{"formula": "orthorhombic CuInSnS4", "sg": "Imma, no. 74", "xc": "r²SCAN", "rigidity modulus [GPa]": 36, "modulus of elasticity in tension [GPa]": 93}